{"compound": "La-Co-Ni-Hg compound La₃CoNi₂Hg", "space_group": "No. 63", "method": "DFT-PBE", "unit-cell parameter a [angstrom]": 4.280, "cell parameter along the b axis [angstrom]": 10.60, "cell parameter along the c axis [angstrom]": 13.73}
{"compound": "molybdenum vanadium telluride MoVTe₄", "system": "two-dimensional structure", "method": "DFT-r2SCAN", "work function φ [eV]": 4.96}
{"compound": "zirconium vanadium carbide Zr₃VC₄", "space_group": "No. 221", "method": "DFT-PBEsol", "density ρ [g/cc]": 6.560, "mean nearest-neighbour (NN) spacing [angstrom]": 2.276, "unit-cell parameter a [angstrom]": 4.552, "⟨dNN⟩ (Zr site, 6-fold coordination) [angstrom]": 2.276}
{"compound": "Cs3NbAl2C3", "space_group": "P-62m", "method": "DFT-PBE", "cell volume per atom [Å3/atom]": 22.9}